Computed values

bcc K, (111) surface plane, film 21.2 angstroms in thickness
functional: revPBE
electron work function: 0.81 eV
lab value: K (Im-3m): work function = 2.25 eV (mean of literature values)